Simulation summary

| Formula | Symmetry | Theory | Remark | Result |
|---|---|---|---|---|
| AgCuInGaTe4 | #82 | r²SCAN+rVV10 | - | number of 4d electrons per silver atom in filled states 9.9; occupied Ag 4d band center relative to the valence band maximum -4.14 eV; number of 3d electrons per copper atom in filled states 9.8; occupied Cu 3d band center relative to the valence band maximum -2.20 eV; number of 5s electrons per indium atom in filled states 1.2; occupied In 5s band center relative to the valence band maximum -6.36 eV |
| Co5NiPt6 | #71 | r2SCAN | - | average partial charge on cobalt by Bader partitioning 0.59 e; average partial charge on nickel by Bader partitioning 0.37 e; average partial charge on platinum by Bader partitioning -0.56 e |
| La6Ge2Bi3Te | C2/m | r²SCAN+rVV10 | - | N(EF) including spin-orbit coupling 0.38 per eV per atom |
| ScCoAl | #38 | r2SCAN | - | Sc 3d partial density of states at the Fermi level per eV per Sc atom 0.63; Co 3d partial density of states at the Fermi level per eV per Co atom 0.66; Al 3p partial density of states at the Fermi level per eV per Al atom 0.27 |
| TlCuAsSe3 | #11 | r²SCAN+rVV10 | - | Vzz(Tl) -4.66 ×10²¹ V/m²; asymmetry parameter of the electric field gradient at Tl 0.05; Vzz(Cu) 3.89 ×10²¹ V/m²; asymmetry parameter of the electric field gradient at Cu 0.88; Cu NQCC (absolute value) 20.7 MHz; position of the highest-frequency peak in the copper NQR spectrum 11.6 MHz |
| Ta2WGe6 | #21 | r2SCAN | - | ħω_p 2.83 eV; square root of the mean-square Fermi velocity 4.35 ×10⁵ m/s; resistivity–mean free path product (ρλ) 29.2 ×10⁻¹⁶ Ω m²; lowest Drude plasma frequency 2.62 eV; largest principal plasma frequency 3.14 eV; ρλ along the most favorable axis 24.3 ×10⁻¹⁶ Ω m² |
| Y3AlC3 | #51 | HSE06 | - | calculated energy band gap 0.00 eV |
| Y2Ru3Ir | #194 | r2SCAN | - | spectral extent of optical hyperbolicity 0.00 eV; ⟨ε2^inter⟩ (800–2500 nm) 45 |
| BaScTe3 | #12 | r²SCAN+rVV10 | - | formation energy from the elements -1.46 eV/atom |
| Ba3Sr3AgIn2 | P-62m | r2SCAN | - | N(EF) 0.76 per eV per atom |
| AgCu2NbSe4 | #111 | r2SCAN | - | r2SCAN Eg w/o SOC 1.42 eV |
| Na6IrO6 | #148 | r2SCAN | - | E(VB) − E(VB−1) in the spin channel of the valence-band maximum 0.00 eV |
| GdCoRu | Imma | r2SCAN | - | volume 17.0 Å³/atom |
| CaLa2Cu2O6 | I4/mmm | r2SCAN | - | electron effective mass for density of states calculations 4.0 m_0; effective density of states for electrons at T = 300 K 2e+20 cm⁻³; energy separation to the next conduction band of the same spin 0.00 eV; effective mass of holes 0.55 m_0; valence band DOS mass 3.1 m_0; 300 K effective density of valence-band states NV 1.4e+20 cm⁻³ |
| Ti3O | #163 | r2SCAN | - | number of 3d electrons per titanium atom in filled states 2.8; Ti 3d-band center vs. EF (occupied states) -1.48 eV; number of 2p electrons per oxygen atom in filled states 4.9; O 2p-band center vs. EF (occupied states) -7.43 eV |
| C12H8MnN2Se3Sn | P-1 | r²SCAN+rVV10 | - | avg. Bader vol. (N) 13.6 Å^3; avg. Bader vol. (H) 6.7 Å^3; avg. Bader vol. (Mn) 13.1 Å^3; avg. Bader vol. (Sn) 20.6 Å^3; avg. Bader vol. (C) 10.4 Å^3; avg. Bader vol. (Se) 38.7 Å^3 |
| Rb2K5O2Br3 | #139 | r²SCAN+rVV10 | - | volume 30.1 Å³/atom |
| Zr4Co3Ni | #25 | r2SCAN | - | elastic stiffness constant C44 59.5 GPa; elastic stiffness constant C55 4.9 GPa; elastic stiffness constant C66 69.5 GPa |
| NiCo2O6 | #64 | r²SCAN+U+rVV10 | elastically unstable | crystallographic density Dx 5.06 g/cm³ |
| Ti4Nb2Mo | P-1 | r2SCAN | - | spectral reflectance R(λ) at 450 nm 51 %; spectral reflectance R(λ) at 550 nm 56 %; spectral reflectance R(λ) at 633 nm 61 %; spectral reflectance R(λ) at 650 nm 62 % |
| 2H-WTe2 | - | r²SCAN+rVV10 | - | elastic stiffness constant C11 140 GPa; elastic stiffness constant C12 27.0 GPa; elastic stiffness constant C13 11.2 GPa; elastic stiffness constant C33 44.6 GPa; elastic stiffness constant C44 19.0 GPa |
| Ca2AgRh3O8 | #160 | r2SCAN | - | average partial charge on silver by Bader partitioning 0.68 e; average partial charge on calcium by Bader partitioning 1.58 e; average partial charge on rhodium by Bader partitioning 1.49 e; average partial charge on oxygen by Bader partitioning -1.04 e |
| ZrMo4 | #87 | r2SCAN | - | Zr 4d partial density of states at the Fermi level per eV per Zr atom 0.43; Mo 4d partial density of states at the Fermi level per eV per Mo atom 0.44 |
| BaSrIn4 | #44 | r2SCAN | - | lightness (L*) 83; a* 0.00; CIELAB yellow-blue coordinate b* -1; C* 1 |